Task: estimate the r²SCAN+rVV10 result for interstitial vanadium inside the layer in free-standing monolayer 2H-WSe2 (remark: the same atoms are lower as another defect; not checked against measurements).
Answer: binding energy of the free neutral atom to the sheet (positive if bound) 1.59 eV

Task: estimate the HSE06 result for Cl adatom on a freestanding 1T-phase HfS₂ monolayer (remark: not checked against measurements).
Answer: binding energy of the free neutral atom to the sheet (positive if bound) 0.49 eV

Q: What does r²SCAN+rVV10 give for an Co atom at an interstitial site inside a suspended 2H-MoTe₂ monolayer (remark: not checked against measurements)?
A: The binding energy of the free neutral atom to the sheet (positive if bound) is 3.45 eV.

Q: What does r²SCAN+rVV10 give for an adatom of O on free-standing monolayer 1T-PtS2 (remark: not checked against measurements)?
A: The binding energy of the free neutral atom to the sheet (positive if bound) is 3.81 eV.

Task: estimate the r²SCAN+rVV10 result for Ag adsorbed on free-standing single-layer 2H-WS₂ (remark: not checked against measurements).
Answer: binding energy of the free neutral atom to the sheet (positive if bound) 0.71 eV

Task: estimate the rev-vdW-DF2 result for Sn_ad on free-standing ML h-BN (remark: not checked against measurements).
Answer: binding energy of the free neutral atom to the sheet (positive if bound) 0.52 eV

Q: What does r²SCAN+rVV10 give for interstitial S inside the layer in free-standing monolayer TiS3 (remark: the same atoms are lower as another defect; not checked against measurements)?
A: The binding energy of the free neutral atom to the sheet (positive if bound) is 0.64 eV.

Task: estimate the rev-vdW-DF2 result for N adsorbed on free-standing single-layer 2H-MoS₂ (remark: the same atoms are lower as another defect; not checked against measurements).
Answer: binding energy of the free neutral atom to the sheet (positive if bound) 1.47 eV